Computed values

AlCu (R-3m), neutral Cu-on-Al antisite, 32-atom cell, Al-rich; DFT-PBE; formation energy E_f: 0.32 eV
low cristobalite (SiO2), neutral vacant Si site, 24-atom host supercell, O-rich regime; DFT-PBE (remark: doubtful: it includes the strain energy of another functional's geometry); formation energy E_f: 7.19 eV